Simulation summary

Within PET-MAD-S 1.6 (machine-learned potential), ZrTaGe₂Si₂ [C2, monoclinic] (1 + 1 superlattice) is found to have a formation energy of -0.4 eV per atom.